First-principles data

crystal	system	functional	remark	core-level Ru 3d5/2 binding-energy shift (relative to the substrate's own line) [eV]
clean (110) surface of RuAl	surface Ru atom (bonded to 6 Al and 4 Ru, and to Cl of the adsorbate; 0.2 Å above the adsorbate-free surface's top heavy atom; one of 4 alike) beside intact adsorbed MoCl5, surface coverage 1.00 nm⁻²	RPBE ΔSCF on r²SCAN+rVV10 geometries	its lab check passed, but had no case like this; at best metastable, as a reacted form is lower	0.30